Simulation summary

According to r2SCAN molecular dynamics, the nitrogen recoil atom in silicon nitride (β-Si3N4 lattice, recoil atom on a C3 axis with 3 Si nearest neighbors, 182-atom box at 0 K, launched along [-0.17 -0.01 0.19 -1], 70° off head-on with a bonded neighbor, launch line missing the N atom 3.8 Å ahead by 1.2 Å) has a highest kinetic energy reached by any atom except the primary knock-on atom after a recoil of 11.9 eV of 0.9 eV, a highest kinetic energy reached by any atom except the primary knock-on atom after a recoil of 14.3 eV of 1.3 eV, a highest kinetic energy reached by any atom except the primary knock-on atom after a recoil of 15.7 eV of 1.7 eV and a highest kinetic energy reached by any atom except the primary knock-on atom after a recoil of 17.2 eV of 1.3 eV.
At the r2SCAN molecular dynamics level, the aluminum recoil atom in aluminum nitride (P63mc) (B4 (wurtzite) structure, knock-on atom with 4 bonds to N, 192-atom box at 0 K, knock-on direction [-0.51 0.89 -0.38 -1], 42° from aiming at a first neighbour, N atom at forward distance 4.3 Å and lateral offset 0.5 Å) shows a highest kinetic energy reached by any atom except the primary knock-on atom after a recoil of 35.7 eV of 4.2 eV, a highest kinetic energy reached by any atom except the primary knock-on atom after a recoil of 42.8 eV of 4.9 eV, a highest kinetic energy reached by any atom except the primary knock-on atom after a recoil of 46.9 eV of 5.3 eV and a highest kinetic energy reached by any atom except the primary knock-on atom after a recoil of 51.4 eV of 5.6 eV.
At the r2SCAN molecular dynamics level, the oxygen recoil atom in magnesium oxide (Fm-3m) (PKA coordinated by 6 Mg, 184-atom supercell, 0 K, recoil direction [0.59 -0.85 -1], 46° from the direction to a bonded neighbor, impact parameter 0.8 Å with the Mg atom 3.5 Å ahead) shows a highest kinetic energy reached by any atom except the primary knock-on atom after a recoil of 11.9 eV of 1.1 eV, a highest kinetic energy reached by any atom except the primary knock-on atom after a recoil of 14.3 eV of 1.6 eV, a highest kinetic energy reached by any atom except the primary knock-on atom after a recoil of 17.2 eV of 2.0 eV, a highest kinetic energy reached by any atom except the primary knock-on atom after a recoil of 20.6 eV of 2.4 eV, a highest kinetic energy reached by any atom except the primary knock-on atom after a recoil of 24.8 eV of 5.4 eV and a highest kinetic energy reached by any atom except the primary knock-on atom after a recoil of 29.7 eV of 8.9 eV.
At the r2SCAN molecular dynamics level, a recoiling Si atom in SiC (P63mc) (4H polytype, on one of the polytype's inequivalent sites, bonded to 4 C, 192-atom cell at 0 K, kicked along [0.71 0.07 -0.78 1], 22° from pointing at a bonded neighbour, on a line that passes 0.7 Å from the C atom 1.8 Å ahead) shows a highest kinetic energy reached by any atom except the primary knock-on atom after a recoil of 11.9 eV of 3.9 eV, a highest kinetic energy reached by any atom except the primary knock-on atom after a recoil of 17.2 eV of 6.0 eV, a highest kinetic energy reached by any atom except the primary knock-on atom after a recoil of 20.6 eV of 7.4 eV, a highest kinetic energy reached by any atom except the primary knock-on atom after a recoil of 24.8 eV of 9.1 eV, a highest kinetic energy reached by any atom except the primary knock-on atom after a recoil of 29.7 eV of 11.0 eV and a highest kinetic energy reached by any atom except the primary knock-on atom after a recoil of 35.7 eV of 13.3 eV.
At the r2SCAN molecular dynamics level, a recoiling Al atom in Al2O3 (corundum structure, bonded to 6 O, 190-atom cell at 0 K, kicked along [1 -0.1 -0.9 0.02], 42° from pointing at a bonded neighbour, on a line that passes 0.5 Å from the Al atom 2.8 Å ahead) shows a highest kinetic energy reached by any atom except the primary knock-on atom after a recoil of 42.8 eV of 14.7 eV, a highest kinetic energy reached by any atom except the primary knock-on atom after a recoil of 51.4 eV of 19.6 eV, a highest kinetic energy reached by any atom except the primary knock-on atom after a recoil of 61.6 eV of 25.7 eV, a highest kinetic energy reached by any atom except the primary knock-on atom after a recoil of 74 eV of 33.0 eV, a highest kinetic energy reached by any atom except the primary knock-on atom after a recoil of 81 eV of 36.9 eV and a highest kinetic energy reached by any atom except the primary knock-on atom after a recoil of 88.7 eV of 40.9 eV.
At the r2SCAN molecular dynamics level, the silicon recoil atom in silicon (Fd-3m) (PKA coordinated by 4 Si, 144-atom supercell, 0 K, recoil direction [-0.49 -1 -0.87], 56° from the direction to a bonded neighbor, impact parameter 1.4 Å with the Si atom 3.6 Å ahead) shows a highest kinetic energy reached by any atom except the primary knock-on atom after a recoil of 18.8 eV of 3.4 eV and a highest kinetic energy reached by any atom except the primary knock-on atom after a recoil of 20.6 eV of 4.5 eV.
According to r2SCAN molecular dynamics, a recoiling As atom in GaAs (F-43m) (bonded to 4 Ga, 144-atom cell at 0 K, kicked along [-0.08 -1 -0.75], 33° from pointing at a bonded neighbour, on a line that passes 0.6 Å from the As atom 4.0 Å ahead) has a highest kinetic energy reached by any atom except the primary knock-on atom after a recoil of 6.91 eV of 2.1 eV, a highest kinetic energy reached by any atom except the primary knock-on atom after a recoil of 9.95 eV of 2.9 eV, a highest kinetic energy reached by any atom except the primary knock-on atom after a recoil of 11.9 eV of 3.4 eV, a highest kinetic energy reached by any atom except the primary knock-on atom after a recoil of 14.3 eV of 3.9 eV, a highest kinetic energy reached by any atom except the primary knock-on atom after a recoil of 17.2 eV of 4.5 eV and a highest kinetic energy reached by any atom except the primary knock-on atom after a recoil of 20.6 eV of 5.2 eV.